DFT results

R-Nb2O5 (C2/m); r2SCAN meta-GGA (remark: without LO-TO splitting); highest Γ-point phonon frequency: 826 cm-1; vs experimental value: highest zone-centre phonon 995 cm⁻¹ (N, 298 K)
trigonal LaAu2AgAl2 (P-3m1), in the unit cell of SrAu2AgAl2; HISS; density of states within about 0.2 eV of the Fermi energy: 0.393 states/eV per atom
rhombohedral Ir4Bi4TeSe3 (R3); HISS; V/N: 21.3 Å^3/atom
tetragonal MgTa2O6 (P42/mnm), ε_[110] = +0.8%, uniaxial; DFT (PBEsol) (remark: without LO-TO splitting); highest Γ-point phonon frequency: 870 cm-1